Calculated properties

At the one-shot HSE06 on r2SCAN+rVV10 orbitals and geometries level, free-standing wz-GaN(0001) (bulk space group P6_3mc, thickness of 7 cation layers) (2×2 cell, with 3 × (OH⁻ added on the positive face and H⁺ added on the negative face) per 35 Å² cell) (remark: not checked against measurements; sensitive to the arrangement of H; the k-mesh can miss a band edge) shows an EA (bulk band edge, positive polar face) of 2.58 eV and an electron affinity χ of the negatively poled surface, referenced to the bulk conduction band minimum of 1.62 eV.
At the r2SCAN+rVV10 level, a free-standing (111) slab of polar orthorhombic (Pca21) ZrO$_{2}$ with 3 cation layers (polar axis c, with 4 H2O taken up on each face and 1 × (H⁺ taken off on the positive face and H⁺ added on the negative face) per 46 Å² cell) (remark: not checked against measurements; some molecules are loosely bound and turn easily; sensitive to the arrangement of H; the k-mesh can miss a band edge) shows an electron affinity of the positive polar surface of 1.80 eV and a depth of the conduction band minimum below the vacuum level of the negative polar face of 1.08 eV.
According to r2SCAN+rVV10, a free-standing (112) film of 8 cation layers cut from tetragonal (P42/nmc) HfO2 (indexed on a 3.6 × 3.6 × 5.2 Å cell, with 3 HCl taken up on each face per 36 Å² cell) (remark: not checked against measurements; it may have no barrier to the lower form; sensitive to the arrangement of H; only metastable; the k-mesh can miss a band edge) has an electron affinity from the bulk band edge for the surface with the higher vacuum level of 3.82 eV and an EA (bulk band edge, lower-vacuum-level surface) of 3.66 eV.
According to r2SCAN+rVV10, a free-standing (010) film of 9 cation layers cut from β (C2/m) Ga2O3 (indexed on a 12.2 × 3.0 × 5.8 Å cell, bare) (remark: not checked against measurements; the k-mesh can miss a band edge) has an electron affinity measured from the bulk E$_{C}$ to the mean of the two surface vacuum levels of 5.47 eV.
According to one-shot HSE06 on r2SCAN+rVV10 orbitals and geometries, an unsupported 5-cation-layer slab model of the (111) surface of cubic fluorite CeO$_{2}$ (Fm-3m) (at +2% biaxial strain, bare) (remark: not checked against measurements; one-shot gaps come out too wide in this compound; the k-mesh can miss a band edge) has a mean electron affinity of the two faces of 2.62 eV and a theoretical VBM–CBM gap (counting any surface states) of 4.3 eV.
According to r2SCAN+rVV10, a free-standing (011) slab of polar orthorhombic (Pca21) Hf$_{0.5}$Zr$_{0.5}$O$_{2}$ with 8 cation layers (polar axis c, Hf and Zr in alternate planes, bare) (remark: not checked against measurements; it may have no barrier to the lower form; only metastable; the k-mesh can miss a band edge) has an EA (bulk band edge, positive polar face) of 0.80 eV and an electron affinity χ of the negatively poled surface, referenced to the bulk conduction band minimum of 2.54 eV.
At the one-shot HSE06 on r2SCAN+rVV10 orbitals and geometries level, a free-standing (001) film of 10 cation layers cut from rutile (P42/mnm) TiO2 (2×2 cell, with 2 × (O replaced by 2 Cl) on each face per 84 Å² cell) (remark: not checked against measurements; one-shot gaps come out too wide in this compound; the k-mesh can miss a band edge) shows a mean electron affinity of the two faces of 4.84 eV and a theoretical VBM–CBM gap (counting any surface states) of 3.9 eV.